Computed values

At the r2SCAN on r2SCAN+rVV10 geometries level, the adsorbed product of the step Y-O-H* + HfCl4 → Y-O-HfCl3* + HCl (earlier: YCp3 binds at O-H and loses Cp as CpH, then H2O replaces the grafted group's Cp with OH, releasing CpH (twice)) on α-cristobalite SiO2(101) slab with single (Q3) silanols at a coverage of 4.9 nm⁻² (adsorbate coverage of 0.61 per nm²) (remark: one OH had gained or lost an atom beforehand, which the equation doesn't show; the product may have lower forms) shows a shift of the vacuum level by the adsorbate (relative to the adsorbate-free surface) of 0.02 eV.
At the r2SCAN on r2SCAN+rVV10 geometries level, reacted tBuCOOH (split into C5H9O2 (on Hf) and H (on O)) on hydroxylated monoclinic HfO2 (-111) facet with 2.3 terminal OH and 2.3 μ-OH groups per nm² (adsorbate coverage of 0.76 per nm²) (remark: other products may be lower) shows a shift of the vacuum level by the adsorbate (relative to the adsorbate-free surface) of -0.56 eV.
At the r2SCAN on r2SCAN+rVV10 geometries level, the adsorbed product of the step O-H* + HfCl4 → O-HfCl3* + HCl on Si(100)-2×1 surface saturated with H–Si–Si–OH dimers, all oriented the same way within a row (adsorbate coverage of 0.85 per nm²) (remark: the product may have lower forms) shows a shift of the vacuum level by the adsorbate (relative to the adsorbate-free surface) of 1.01 eV.
At the r2SCAN on r2SCAN+rVV10 geometries level, intact adsorbed HfF4 on hydroxylated α-Al2O3(0001), with 15.3 bridging OH per nm² (coverage 0.73 per nm²) shows a shift of the vacuum level by the adsorbate (relative to the adsorbate-free surface) of 2.02 eV.